Simulation summary

Compound  Space group  Theory  Result
CaRhAs2  Cmcm  r²SCAN  colour CIELAB (L*) 73; colour CIELAB (a*) 1; colour CIELAB (b*) 4; colour CIELAB (C*) 4
AgGaSeS  I2_12_12_1  r²SCAN  shear modulus 16.8 GPa; Young's modulus 46.1 GPa; Poisson ratio 0.37; density 5.19 g/cm³; hydrostatic bulk modulus 60.4 GPa; universal anisotropy index 0.90
MgRuNbO6  P4_2nm  r2SCAN shifted to the HSE06 gap  computed onset above band gap 0.10 eV; onset of direct absorption at 10 per μm 2.64 eV; direct absorption at 589 nm 0.00 per μm; efficiency of an ideal solar cell 0.5 μm thick by direct absorption 12.4 %
BaBi2F11  Ibam  r²SCAN  electrons per atom (filled shells, Ba 5p) 5.9; band centre from the Fermi level (filled shells, Ba 5p) -10.15 eV; electrons per atom (filled shells, Bi 6s) 1.2; band centre from the Fermi level (filled shells, Bi 6s) -9.27 eV; electrons per atom (filled shells, Bi 6p) 0.8; band centre from the Fermi level (filled shells, Bi 6p) -5.42 eV
CrTi2V3(PO4)6  P1  r2SCAN+U  mean Bader charge (Cr) 2.00 e; mean Bader charge (Ti) 2.16 e; mean Bader charge (V) 2.06 e; mean Bader charge (P) 3.90 e; mean Bader charge (O) -1.50 e
MgIn2GeO6  R3  r2SCAN with spin–orbit coupling  valence spin splitting 8 meV; conduction spin splitting 0.00 meV
Ca2AgBi  P4/mmm  r2SCAN+rVV10  nearest neighbours (Ca–Ag) 3.29 Å; nearest neighbours (Ca–Bi) 3.29 Å
SrPdZn2Al  Imm2  r²SCAN  unscreened plasma energy of free electrons 5.47 eV; least unscreened plasma energy over polarisations 4.10 eV; lowest plasmon 10.92 eV; plasmonic quality −ε1/ε2 at 633 nm 1.3; sunlight absorbed by an opaque piece 25 %; daylight through a 10 nm film 32 %
Pm3DyO6  R-3  r²SCAN  mean electron mass 0.48 electron masses
Zr4SiC2P  P-6m2  r²SCAN  interband ε2 (0.5 eV) 34; interband ε2 (0.75 eV) 27; interband ε2 (1 eV) 27; interband ε2 (1.25 eV) 24; interband ε2 (1.5 eV) 27; interband ε2 (2 eV) 17
KAlSnS4  I-4  r2SCAN+rVV10  electrons per atom (filled shells, K 3p) 6.0; band centre from the valence band top (filled shells, K 3p) -11.76 eV; electrons per atom (filled shells, Al 3p) 1.6; electrons per atom (filled shells, Sn 5s) 1.2; band centre from the valence band top (filled shells, Sn 5s) -7.53 eV; electrons per atom (filled shells, Sn 5p) 1.9
LaRuGa2  Pnma  r²SCAN  states at the Fermi level per eV per atom of its element (La 5d) 0.21; states at the Fermi level per eV per atom of its element (La 4f) 0.046; states at the Fermi level per eV per atom of its element (Ru 4d) 0.28; states at the Fermi level per eV per atom of its element (Ga 4s) 0.008; states at the Fermi level per eV per atom of its element (Ga 4p) 0.13
Zr5Fe4Pd  P4/mmm  r²SCAN  mean Bader basin volume (Zr) 14.8 Å³; mean Bader basin volume (Fe) 18.6 Å³; mean Bader basin volume (Pd) 22.2 Å³
Rb2NaCrCl6  Fm-3m  HSE06  computed band gap 3.87 eV
Zr2TiNi  P4mm  r²SCAN  quadrupole coupling size (Ni) 8.26 MHz; highest NQR line (Ni) 4.13 MHz
Rb2SrPuO6  Fm-3m  r²SCAN  field gradient Vzz (Rb) 0.00 ×10²¹ V/m²; field gradient Vzz (Sr) 0.00 ×10²¹ V/m²; field gradient Vzz (Pu) 0.00 ×10²¹ V/m²; field gradient Vzz (O) 5.08 ×10²¹ V/m²; field gradient's asymmetry (O) 0.00; quadrupole coupling size (O) 3.15 MHz
Gd2TcGa6  Fm-3m  r²SCAN  electrons per atom (filled shells, Ga 4s) 1.0; band centre from the Fermi level (filled shells, Ga 4s) -6.56 eV; electrons per atom (filled shells, Ga 4p) 2.1; band centre from the Fermi level (filled shells, Ga 4p) -3.32 eV
V2FePt9  P4/mmm  r²SCAN  nearest neighbours (V–Pt) 2.72 Å; nearest neighbours (Fe–Pt) 2.75 Å; nearest neighbours (Pt–Pt) 2.75 Å
SrCoZnGa2  P4/mmm  r²SCAN  shear modulus 37.5 GPa; Young's modulus 96.1 GPa; Poisson ratio 0.28; density 5.92 g/cm³; hydrostatic bulk modulus 73.3 GPa; universal anisotropy index 3.9
Ta4CrSi3  I4/mcm  r²SCAN  states at the Fermi level per eV per atom of its element (Ta 5d) 0.56; states at the Fermi level per eV per atom of its element (Cr 3d) 0.61; states at the Fermi level per eV per atom of its element (Si 3p) 0.12
Rb2TlF3  C2/m  r2SCAN shifted to the HSE06 gap  onset of direct absorption at 1 per μm 5.44 eV; computed onset above band gap 0.28 eV; onset of direct absorption at 10 per μm 5.54 eV; direct absorption at 589 nm 0.00 per μm; efficiency of an ideal solar cell 0.5 μm thick by direct absorption 0.0 %
C15H7NO3  P2_1  r2SCAN+rVV10  electron mass (at 2° from a) 1.7 m_e; electron mass (along b) 2.7 m_e; electron mass (at 2° from the normal to the ab plane) 9.2 m_e
RbPd(SO4)2  C2/m  r2SCAN shifted to the HSE06 gap  refractive index at 589 nm (at 39° from a) 1.84; refractive index at 589 nm (at 35° from c) 2.03; refractive index at 589 nm (along b) 2.06
elpasolite Rb2NaAlF6  -  r²SCAN  electrons per atom (filled shells, Rb 4p) 5.9; band centre from the valence band top (filled shells, Rb 4p) -6.51 eV; electrons per atom (filled shells, Al 3p) 0.5; band centre from the valence band top (filled shells, Al 3p) -2.75 eV; electrons per atom (filled shells, F 2p) 5.8; band centre from the valence band top (filled shells, F 2p) -1.22 eV
Ba2SrBi2  P-3m1  r2SCAN+rVV10  electron density of states mass 0.65 m_e; effective density of conduction states at 300 K 1.3e+19 per cm³; distance to the next conduction band 0.55 eV; hole mass 0.31 m_e; hole density of states mass 0.58 m_e; effective density of valence states at 300 K 1.1e+19 per cm³
AgAsBr4  C2/c  r2SCAN+rVV10  electron mass (at 14° from the normal to the ab plane) 1.0 m_e; electron mass (at 14° from a) 1.9 m_e; electron mass (along b) 3.4 m_e
HgBi2  C2/c  r2SCAN+rVV10  nearest neighbours (Hg–Bi) 3.02 Å
HfPdPt  P-3m1  r²SCAN  mean Bader basin volume (Hf) 12.3 Å³; mean Bader basin volume (Pd) 17.4 Å³; mean Bader basin volume (Pt) 21.5 Å³
CsHI  Immm  r2SCAN+rVV10  mean electron mass 0.82 electron masses
W3Te4Se2  P-6m2  r2SCAN shifted to the HSE06 gap with spin–orbit coupling  refractive index at long wavelengths 3.68; electronic permittivity 13.5; refractive index at 589 nm 4.12; birefringence at long wavelengths 0.838; birefringence at 589 nm 0.900; onset of direct absorption at 1 per μm 1.22 eV
HfTiNb2  F-43m  r²SCAN  permittivity at 633 nm (ε1) -4.0; permittivity at 633 nm (ε2) 13
C14H14F2N2NiO10S2  P-1  r2SCAN+rVV10  elastic constant (C11) 49.5 GPa; elastic constant (C12) 9.9 GPa; elastic constant (C13) 11.8 GPa; elastic constant (C22) 17.2 GPa; elastic constant (C23) 16.7 GPa; elastic constant (C33) 38.9 GPa